Calculated properties

When Nb2Ir6AlSi3 [I4mm] is calculated with r2SCAN, the near-Fermi-level density of states (DOS, window half-width ≈ 0.4 eV) is 0.447 states/eV per atom.

We ran PBEsol on As substituting for S in NiRh2S4 [I41/amd] (1 in 16) and found that its substitutional energy is 0.62 eV.

When the (100) surface of Cd4HgS3Se2 [Imm2] (8.4 Å film) is calculated with PBEsol, the ionisation energy is 5.77 eV.

We ran r²SCAN+D4 on Se substituting for Br in RbZn2BO3Br2 [R32] (1-in-8 replacement) and found that its net spin magnetization integrated over the cell is 1 μ_B and its maximum local spin moment is 0.523 μ_B.

We ran r²SCAN+SOC on vanadium substituting for Ta in Ta3W5 [Im-3m] (1-in-12 replacement) and found that its near-Fermi-level density of states (DOS, window half-width ≈ 0.4 eV) is 0.547 states/eV per atom.

When the (10-11) surface of CoNi [R-3m] (8.5 Å film) is calculated with MEAM (force field), the specific surface energy is 1.98 J/m2.

When a neutral vacancy on the Sr sublattice in Sr2MnTe2F2 [P-4m2] (28 atoms/cell) is calculated with r2SCAN (remark: doubtful), the net spin magnetization integrated over the cell is 0.443 μ_B and the maximum local spin moment is 4.390 μ_B.

We ran r2SCAN on Zn substituting for Nb (12-fold site) in Nb5Te4 [I4/m] (1-in-25 replacement) and found that its substitutional energy is 0.25 eV.

When Ta3VPt12 [Fmm2] is calculated with PET-OMAD-S (machine-learned potential), the volume per atom is 15.1 Å³/atom.

We ran HSE06 on RbNa2Bi [Pmmn] and found that its lattice constant a is 5.495 angstrom, its b is 7.289 angstrom, its c-axis length is 7.737 angstrom, its mass density is 3.649 g/cm³, its mean nearest-neighbor separation is 3.402 angstrom and its minimum distance between any two atoms is 3.227 angstrom.

We ran r2SCAN on La4Co2Zn3 [P2/m] and found that its lattice constant a is 7.185 angstrom, its b is 3.850 angstrom, its c-axis length is 7.881 angstrom, its mass density is 6.931 g/cm³, its mean nearest-neighbor separation is 2.724 angstrom and its conventional unit cell angle β is 107.1 °.

When the (110) surface of Mn2AlSi [P4/mmm] (6.1 Å film) is calculated with HISS, the calculated energy band gap is 0.00 eV.

When Au2Al(110) surface [Fm-3m] (8.5 Å slab) is calculated with rev-vdW-DF2 (remark: doubtful: it includes the strain energy of another functional's geometry), the specific surface energy is 1.05 J/m2.

We ran PBEsol on BaI4(100) surface [P-1] (5.7 Å slab) and found that its calculated direct band gap is 1.821 eV.

When CdGaAsS [R3m] is calculated with HSE06, the electron effective mass is 0.09 m0.

We ran PBEsol on CaNi3Sb2 [C2/m] and found that its near-Fermi-level density of states (DOS, window half-width ≈ 0.4 eV) is 0.731 states/eV per atom, its Hill shear modulus is 27.95 GPa, its isotropic Young's modulus in the Voigt–Reuss–Hill (VRH) scheme is 75.09 GPa, its ν_VRH is 0.343, its longitudinal wave speed cL in a polycrystal is 4.101 km s⁻¹ and its vt (polycrystal) is 2.002 km s⁻¹.